aragonite calcium carbonate, F(O) defect, on the 4c site with fractional coordinates (0.1, 0.25, 0.58) | DD-RSH-CAM (remark: further charges may be stable) | (1+/1-) charge transition level above the VBM: 5.17 eV | (1+/1-) charge transition level below the CBM: 3.89 eV
calcium nitride bromide (R-3m, No. 166) | DFT-r2SCAN | formation enthalpy: -1.64 eV atom⁻¹
rutile titanium(IV) oxide (P4_2/mnm, No. 136), F(O) defect | DFT-HSE06 (remark: further charges may be stable) | (1+/0) charge transition level above the VBM: 3.13 eV | (1+/0) charge transition level below the CBM: 0.28 eV
CaNi5 (P6/mmm), (10-10) surface, ending in Ni over 2 Ni | DFT-r2SCAN | workfunction: 4.90 eV
ordered Sn0.75Ge0.25 (101) surface (P-4m2, No. 115), outermost layer Sn, subsurface Sn and SnGe | DFT-r2SCAN | workfunction: 4.44 eV
ordered ZnTe0.25Se0.75 (P-43m, No. 215), Al(Zn) defect, growth conditions giving the lowest defect formation energy | r2SCAN+rVV10 with HSE06 band edges | E_form (EF at midgap): -0.11 eV
HfTi2Ni4Sb4 (110) surface (I-42m, No. 121), outermost layer Ni, subsurface Ti2Sb2 and, on the other side, outermost layer HfNi2Sb2, subsurface Ni | DFT-r2SCAN | average surface energy: 1.65 J m⁻² | directionally averaged mean tensile surface stress f: 1.1 N/m
SrGa2Si2O8 (P21/c), Er on Sr's site | r2SCAN with HSE06 band edges | full width at half maximum of the emission band at 300 K for hole capture at charge 0: 0.91 eV
HfSe2 (R-3m), (0001) surface, ending in Se over Hf | r2SCAN+rVV10 | γ_surf: 0.14 J m⁻²
Cu2C3N3H5I2 (-111) surface (P-1, No. 2), outermost layer H, subsurface N, from the bulk band edges | r2SCAN+rVV10 | CBM depth below vacuum: 3.12 eV
GaAlO3 (Pna2_1, No. 33), V(Ga) defect, at (0.18, 0.84, 0.19), Wyckoff 4a | r2SCAN with HSE06 band edges | (2-/3-) charge transition level above the VBM: 3.13 eV | (2-/3-) charge transition level below the CBM: 2.15 eV
Ag4P2S7 (C2/c, No. 15), Li(Ag) defect, Wyckoff position 8f (0.24, 0.21, 0.66) | DFT-HSE06 | (0/2-) charge transition level above the VBM: 2.26 eV | (0/2-) charge transition level below the CBM: 0.64 eV